Task: estimate the r2SCAN+D3(BJ) result for YClAt₂ (space group R3m).
Answer: harmonic average of the effective mass of holes over crystal directions 0.512 m_0

Task: estimate the DFT-PBEsol result for Al₄Ga₂LuP₇ (space group Imm2).
Answer: harmonic average of the effective mass of holes over crystal directions 0.492 m_0

Q: What does DFT (LDA) give for SiH₂Br₂ (space group C2/c)?
A: The harmonic average of the effective mass of holes over crystal directions is 1.647 m_0.

Q: What does DFT-r2SCAN give for cadmium metagermanate (space group R3̄c)?
A: The harmonic average of the effective mass of holes over crystal directions is 1.917 m_0 and the median energy of optical transitions is 9.653 eV.

Q: What does DFT-PBEsol give for Pb₇STe₆ (space group R3̄m)?
A: The harmonic average of the effective mass of holes over crystal directions is 0.111 m_0.

Q: What does optB88-vdW give for C4H5BrN2O (space group P-1) (at 1 GPa)?
A: The harmonic average of the effective mass of holes over crystal directions is 2.861 m_0.

Task: estimate the DFT-r2SCAN result for MoMgN₂ (space group P6₃/mmc).
Answer: harmonic average of the effective mass of holes over crystal directions 0.411 m_0

Task: estimate the HSE06+D3(BJ) result for C₅H₄N₂O₂ (space group P2₁/m) (at 1 GPa) (remark: doubtful).
Answer: harmonic average of the effective mass of holes over crystal directions 5.846 m_0

Task: estimate the MS-B86bl result for orthorhombic tridymite (SiO2) (space group C2221) (-1% uniaxial strain along [100]) (remark: doubtful).
Answer: harmonic average of the effective mass of holes over crystal directions 2.305 m_0

Task: estimate the GFN1-xTB (tight binding) result for W₃S₂Se₄ (space group P3m1) (+1.5% uniaxial strain along [11-20], other dimensions held) (remark: doubtful: it relaxed to a cell whose proportions differ from the given one's by over 8%).
Answer: harmonic average of the effective mass of holes over crystal directions 0.917 m_0, strain energy 2.375 meV per atom and σ_uniaxial (tensile > 0) 2.639 GPa

Task: estimate the DFT-PBEsol result for TeSe₃O₈ (space group C2) (remark: doubtful).
Answer: harmonic average of the effective mass of holes over crystal directions 2.510 m_0

Task: estimate the r2SCAN+D3(BJ) result for silicon tetrafluoride (space group C2/c) (remark: doubtful).
Answer: harmonic average of the effective mass of holes over crystal directions 6.819 m_0